Calculations on Zn₂OS in I4̄2d ((100)-plane biaxial strain: -2.4%) with DFT-r2SCAN yield an elastic strain energy of 5.732 meV per atom and an average in-plane stress (tensile positive) of -2.603 GPa.
With PET-OMat-S (machine-learned potential), we obtain for PdNi2AgSn2 in Cmmm (+0.8% biaxial strain in the (100) plane) an elastic strain energy of 1.015 meV per atom and an average in-plane stress (tensile positive) of 1.112 GPa.
Calculations on ordered Mg₀.₇₅Zn₀.₂₅O in R3̄m (uniaxial [11̄00] strain of -0.8%) with rigid-ion Morse (force field) yield an elastic strain energy of 0.503 meV per atom and a tension-positive uniaxial stress of -2.142 GPa.
Calculations on diarsenic triselenide in R3̄m ((0001)-plane biaxial strain: +1.2%) with DFT (LDA) yield an elastic strain energy of 2.246 meV per atom and an average in-plane stress (tensile positive) of 1.422 GPa.